DFT results

[PBE] Al2BaO6Ti (space group P4/mmm, No. 123), on the lattice of BaAl2HfO6: electron band mass = 0.98 m_e
[PBE+SOC] B1 BiY: density of states within about 0.2 eV of the Fermi energy = 0.183 states/eV per atom, average v_F = 6.782 10⁵ m/s
[PBEsol] HfO6PbSnTi (space group F-43m, No. 216): V/N = 13 Å³/atom
[PBEsol] ordered HgSe0.5Te0.5 (space group P-4m2, No. 115): formation energy from the elements = -0.2 eV atom⁻¹
[PBE] SnSi5C6 (space group C2), at 5 GPa: electron band mass = 0.29 m_e
[vdW-DF-cx] O6PbSrTi2 (space group P4/mmm, No. 123), -3% biaxial strain in the (001) plane, other dimensions held (remark: doubtful): electron band mass = 0.58 m_e
[PBE] Co4Pd (space group Cmcm, No. 63), -3% uniaxial strain along [100]: lattice parameter along the a axis = 12.73 Å, lattice constant b = 4.464 Å, lattice constant c = 4.141 Å, crystal density = 9.654 g/cm^3, average nearest-neighbor distance = 2.412 Å, shortest center-to-vertex distance in the Co coordination polyhedron = 2.374 Å
[CHGNet 0.3.0 (machine-learned potential)] marcasite P2Ru: min. optical phonon freq. at Γ (imag. as negative) = -116.4 cm^-1